First-principles data

Sr2MgRh4Sn3 (P-4m2) was studied in r²SCAN, where its quadrupole coupling size (Mg) equals 3.22 MHz and its highest NQR line (Mg) equals 0.967 MHz.

Within r2SCAN+rVV10 shifted to the HSE06 gap, CsTl2AgBr4 (No. 63) is found to have a refractive index at 589 nm (along a) of 2.07, a refractive index at 589 nm (along b) of 2.07 and a refractive index at 589 nm (along c) of 2.08.